Within r2SCAN, Pd5Cu2Sb in Fmmm is found to have a density of states within about 0.4 eV of the Fermi level of 0.480 states/eV per atom.

Y3Au7Ga4 in P-1 was studied in PBEsol, where its density of states within about 0.4 eV of the Fermi level equals 0.482 states/eV per atom.

Within PBEsol, a neutral Au-on-vanadium antisite (Au_{V}) in AuIrV6 in Pm-3, no. 200 (cell size N_atoms = 32) is found to have a density of states within about 0.4 eV of the Fermi level of 1.033 states/eV per atom.

Within HSE06, Pd3RuGe4 in Pm, no. 6 is found to have a density of states within about 0.4 eV of the Fermi level of 0.227 states/eV per atom.

Within r2SCAN, Ni substituting for Au in Au in Im-3m (6.25% Ni) is found to have a density of states within about 0.4 eV of the Fermi level of 0.398 states/eV per atom.

Within PBEsol, a neutral Pd vacancy (4-fold site) in Sr2PtPd3Si4 in C222 (30-atom cell) is found to have a density of states within about 0.4 eV of the Fermi level of 0.462 states/eV per atom.

Within r2SCAN, GaSc8B18 in C2/m, no. 12 (dopants close together) is found to have a density of states within about 0.4 eV of the Fermi level of 0.251 states/eV per atom and an interaction energy of the pair (negative for attraction) of 0.040 eV.

A Zn-for-Au substitution (Zn_{Au}) (6-fold site) in Au5La in P6/mmm, no. 191 (6.67% Zn-doped) was studied in HSE06, where its density of states within about 0.4 eV of the Fermi level equals 0.467 states/eV per atom.

Within HSE06, a neutral missing Ru atom (v_{Ru}) (site 1 of 5) in Pt7Ru5 in Cm, no. 8 (cell size N_atoms = 36) is found to have a density of states within about 0.4 eV of the Fermi level of 0.708 states/eV per atom.

A Si-for-In substitution (Si_{In}) in In2Pd5Ge in Pbam, no. 55 (1 out of 8) was studied in PBEsol, where its density of states within about 0.4 eV of the Fermi level equals 0.371 states/eV per atom.

Cl substituting for Se in Sc5SeS4 in R-3m (1 in 4) was studied in PBEsol, where its density of states within about 0.4 eV of the Fermi level equals 0.541 states/eV per atom.

Within PBEsol, LaAg3Al in I4mm is found to have a density of states within about 0.4 eV of the Fermi level of 0.667 states/eV per atom.

Within PBEsol, an Ag-for-Ir substitution (Ag_{Ir}) in NiIr2La2 in C2/m, no. 12 (1 out of 12) is found to have a density of states within about 0.4 eV of the Fermi level of 0.693 states/eV per atom.

A Ta-for-Zr substitution (Ta_{Zr}) (site 1 of 2) in ordered Hf0.6Zr0.4Se1.2Te0.8 in P3m1, no. 156 (1 out of 6) was studied in PBEsol, where its density of states within about 0.4 eV of the Fermi level equals 0.274 states/eV per atom.

A Te-for-Sb substitution (Te_{Sb}) in ordered AlAs0.5Sb0.5 in R-3m, no. 166 (1 out of 13) was studied in r2SCAN, where its density of states within about 0.4 eV of the Fermi level equals 0.321 states/eV per atom.

Within r2SCAN, Al5Rh6Ti in Cmmm, no. 65 is found to have a density of states within about 0.4 eV of the Fermi level of 0.463 states/eV per atom.

CrMoC2 in P-3m1, no. 164 was studied in vdW-DF3-opt1, where its density of states within about 0.4 eV of the Fermi level equals 0.506 states/eV per atom.

Within PBEsol, CuPt3Pd3Co4Fe in Pm, no. 6 is found to have a density of states within about 0.4 eV of the Fermi level of 1.066 states/eV per atom, a spin polarisation near the Fermi level of -59.04 %, a largest spin moment on one atom of 2.958 μB and an energy of mixing from FeCo4Pt6Cu and FeCo4Pd6Cu in the Pmm2 structure of -9.309 meV/atom.

Within LDA, Al substituting for Ge (site 1 of 6) in SnGe6Si in R3m (1 in 24) is found to have a density of states within about 0.4 eV of the Fermi level of 0.130 states/eV per atom.

PdTe in R3m, no. 160 was studied in rev-vdW-DF2, where its density of states within about 0.4 eV of the Fermi level equals 0.480 states/eV per atom.

Sc8As3PSe4 in R-3m, no. 166 was studied in r2SCAN, where its density of states within about 0.4 eV of the Fermi level equals 0.409 states/eV per atom.

Within r2SCAN, a neutral Pd-on-Mg antisite (Pd_{Mg}) (site 1 of 3) in Pd3Mg2Sb in P-3m1, no. 164 (cell size N_atoms = 36) is found to have a density of states within about 0.4 eV of the Fermi level of 0.360 states/eV per atom.

ordered Hf4.5Zr6.5TaN12 in P31m, no. 157 (dopants close together) was studied in PBEsol, where its density of states within about 0.4 eV of the Fermi level equals 0.267 states/eV per atom.

MnCr3Hf2 in R-3m, no. 166 was studied in r2SCAN, where its density of states within about 0.4 eV of the Fermi level equals 0.708 states/eV per atom.